{"formula": "InLuOSe2", "sg": "P4/nmm", "xc": "PBEsol+D3(BJ)", "formation energy [eV/atom]": -1.8}
{"formula": "scandium palladium antimonide (Sc2PdSb3)", "sg": "P-4m2", "xc": "PET-OMat-S (machine-learned potential)", "formation energy [eV/atom]": -0.6}
{"formula": "aluminum sulfide (Al3S4)", "sg": "Fd-3m", "xc": "r2SCAN", "density [g/cm³]": 2.757, "mean distance to the nearest neighbour [Å]": 2.334, "lattice constant a [Å]": 10.03, "shortest distance from Al to another atom [Å]": 2.293}
{"formula": "CInSSc", "sg": "P2/m", "xc": "PBEsol", "formation energy [eV/atom]": -0.5}
{"formula": "ordered Sn0.375Ge0.625Te", "sg": "Cm", "xc": "HSE06", "computed band gap [eV]": 0.3}
{"formula": "BaSrPb2Zn2N4", "sg": "Amm2", "xc": "PET-MAD-S 1.6 (machine-learned potential)", "lowest optical phonon at the zone centre (negative if imaginary) [cm⁻¹]": -197.4}
{"formula": "intermetallic Nb4Ta3Mo2", "sg": "P-3m1", "case": "P = 4 GPa", "xc": "HSE06", "remark": "doubtful", "density of states within about 0.2 eV of the Fermi level [states/eV per atom]": 0.831}
{"formula": "Br4I2K2Te", "sg": "C2/m", "case": "(010) in-plane biaxial strain of -2%", "xc": "r2SCAN-L", "computed smallest direct gap [eV]": 2.197}
{"formula": "manganese iron silicide (MnFe2Si3)", "sg": "Cmmm", "case": "lattice parameters set to MnFe2Ge3 values", "xc": "r2SCAN", "mean distance to the nearest neighbour [Å]": 2.494, "mean distance from the Si site to its 6 nearest neighbours [Å]": 2.505}
{"formula": "KC2N2I", "sg": "C2/m", "case": "+2% uniaxial strain along [010]", "xc": "PBEsol", "computed band gap [eV]": 4.4}
{"formula": "MnFeCoNi5", "sg": "Amm2", "xc": "HSEsol", "volume [Å³/atom]": 11}
{"formula": "C3H6N8", "sg": "P-1", "case": "P = 1 GPa", "xc": "HSE06+D3(BJ)", "computed band gap [eV]": 5.3}